First-principles data

- monoclinic Cu3AuZn6 [P21/m, monoclinic]: DFT-r2SCAN mean Bader basin volume (Cu) 12.9 Å³, mean Bader basin volume (Au) 19.4 Å³, mean Bader basin volume (Zn) 12.7 Å³
- monoclinic Ta2CoRhGe2 [Pm, monoclinic]: DFT-r2SCAN mean Bader basin volume (Ta) 14.6 Å³, mean Bader basin volume (Co) 14.2 Å³, mean Bader basin volume (Rh) 19.2 Å³, mean Bader basin volume (Ge) 17.5 Å³
- orthorhombic La6GeSi2 [Immm, orthorhombic]: DFT-r2SCAN mean Bader basin volume (La) 29.0 Å³, mean Bader basin volume (Ge) 38.2 Å³, mean Bader basin volume (Si) 28.2 Å³
- triclinic C7H16AgN3O4 [P-1, triclinic]: r2SCAN+rVV10 mean Bader basin volume (Ag) 24.3 Å³, mean Bader basin volume (C) 7.2 Å³, mean Bader basin volume (O) 14.8 Å³, mean Bader basin volume (N) 10.0 Å³, mean Bader basin volume (H) 5.2 Å³
- YHf2Ru3 [P4/mmm]: DFT-r2SCAN mean Bader basin volume (Y) 14.1 Å³, mean Bader basin volume (Hf) 13.0 Å³, mean Bader basin volume (Ru) 22.1 Å³
- MoNiB2 [P21/m]: DFT-r2SCAN mean Bader basin volume (Mo) 12.3 Å³, mean Bader basin volume (Ni) 9.7 Å³, mean Bader basin volume (B) 7.3 Å³
- FeCo6Ga3 [P21/m]: DFT-r2SCAN mean Bader basin volume (Fe) 10.6 Å³, mean Bader basin volume (Co) 11.7 Å³, mean Bader basin volume (Ga) 11.8 Å³
- La2Rh4ZnAs3 [P-4m2]: DFT-r2SCAN mean Bader basin volume (La) 20.6 Å³, mean Bader basin volume (Rh) 18.8 Å³, mean Bader basin volume (Zn) 13.1 Å³, mean Bader basin volume (As) 18.0 Å³
- tetragonal FePt6Zn [P4/mmm, tetragonal]: DFT-r2SCAN mean Bader basin volume (Fe) 9.4 Å³, mean Bader basin volume (Pt) 16.4 Å³, mean Bader basin volume (Zn) 9.8 Å³
- hcp Ho [P63/mmc, hexagonal]: DFT-r2SCAN mean Bader basin volume (Ho) 31.6 Å³
- cubic La3Ga [Pm-3m, cubic]: DFT-r2SCAN mean Bader basin volume (La) 28.5 Å³, mean Bader basin volume (Ga) 34.5 Å³
- tetragonal ordered SrSe0.25S0.75 [P4/mmm, tetragonal]: r2SCAN+rVV10 mean Bader basin volume (Sr) 19.0 Å³, mean Bader basin volume (Se) 39.0 Å³, mean Bader basin volume (S) 36.4 Å³
- monoclinic YBi3Se6 [P21/m, monoclinic]: r2SCAN+rVV10 mean Bader basin volume (Y) 15.6 Å³, mean Bader basin volume (Bi) 24.5 Å³, mean Bader basin volume (Se) 32.3 Å³
- orthorhombic La4RuGe3 [Pmm2, orthorhombic]: DFT-r2SCAN mean Bader basin volume (La) 24.8 Å³, mean Bader basin volume (Ru) 24.7 Å³, mean Bader basin volume (Ge) 28.4 Å³
- monoclinic Li2Ba2CeSe5 [C2/m, monoclinic]: r2SCAN+rVV10 mean Bader basin volume (Li) 3.6 Å³, mean Bader basin volume (Ba) 27.6 Å³, mean Bader basin volume (Ce) 19.7 Å³, mean Bader basin volume (Se) 38.0 Å³
- hexagonal Nd3CuSnS7 [P63, hexagonal]: DFT-r2SCAN mean Bader basin volume (Nd) 19.0 Å³, mean Bader basin volume (Cu) 13.7 Å³, mean Bader basin volume (Sn) 16.5 Å³, mean Bader basin volume (S) 26.7 Å³
- monoclinic Pb3GeBr6Cl2 [C2/m, monoclinic]: r2SCAN+rVV10 mean Bader basin volume (Pb) 25.0 Å³, mean Bader basin volume (Ge) 17.8 Å³, mean Bader basin volume (Br) 38.6 Å³, mean Bader basin volume (Cl) 34.7 Å³
- rhombohedral NbCo4Ga3 [R-3m, rhombohedral]: DFT-r2SCAN mean Bader basin volume (Nb) 12.6 Å³, mean Bader basin volume (Co) 12.4 Å³, mean Bader basin volume (Ga) 12.2 Å³
- tetragonal TaNi6In [P4/mmm, tetragonal]: DFT-r2SCAN mean Bader basin volume (Ta) 12.3 Å³, mean Bader basin volume (Ni) 11.9 Å³, mean Bader basin volume (In) 14.2 Å³
- tetragonal NbAgIn2 [P4/mmm, tetragonal]: DFT-r2SCAN mean Bader basin volume (Nb) 17.7 Å³, mean Bader basin volume (Ag) 19.7 Å³, mean Bader basin volume (In) 20.0 Å³
- orthorhombic BaPdAg2In [Imm2, orthorhombic]: DFT-r2SCAN mean Bader basin volume (Ba) 27.1 Å³, mean Bader basin volume (Pd) 24.7 Å³, mean Bader basin volume (Ag) 23.9 Å³, mean Bader basin volume (In) 23.6 Å³
- monoclinic BaIrO3 [C2/c, monoclinic]: DFT-r2SCAN mean Bader basin volume (Ba) 21.4 Å³, mean Bader basin volume (Ir) 12.2 Å³, mean Bader basin volume (O) 11.6 Å³
- tetragonal MnPt4Cu4 [I4/mmm, tetragonal]: DFT-r2SCAN mean Bader basin volume (Mn) 10.2 Å³, mean Bader basin volume (Pt) 17.1 Å³, mean Bader basin volume (Cu) 10.8 Å³
- La2Al3 [Fdd2]: DFT-r2SCAN mean Bader basin volume (La) 25.9 Å³, mean Bader basin volume (Al) 25.9 Å³